We ran PBE0@PBE on ordered Ga0.5Al0.5N [P4/mmm] (+0.75% uniaxial strain along [110]) and found that its calculated band gap Eg is 3.06 eV. We ran GGA-PBEsol on ordered Ge0.5Si0.5C [P-4m2] (+1% uniaxial strain along [001]) and found that its polycrystalline longitudinal elastic wave velocity vl is 9.526 km s⁻¹, its polycrystalline transverse sound velocity is 5.983 km s⁻¹ and its θD from elastic constants is 878.2 K. We ran GGA-PBEsol on CuAu-ordered GaAs0.5P0.5 and found that its mass per unit volume is 4.776 g/cc, its mean distance to the closest neighbouring atom is 2.387 Å, its As–neighbour distance averaged over the 4 closest atoms is 2.431 Å and its P–neighbour distance averaged over the 4 closest atoms is 2.373 Å. When N2 Si1 Zn1 [R-3m] is calculated with GGA-PBE, the CBM effective mass is 0.43 mₑ. When Mg1 S3 Zn2 [I-4m2] is calculated with PBE0@PBE, the calculated band gap Eg is 4.38 eV. When As2 Ca1 Mo2 [I4/mmm] is calculated with DFT-LDA, the ΔEf is -0.44 eV/atom. When SiGe [P-6m2] is calculated with LDA (VWN), the calculated minimum direct band gap is 0.424 eV. When rock-salt SnSb [Fm-3m] is calculated with GGA-PBEsol, the bulk modulus B0 is 59 GPa.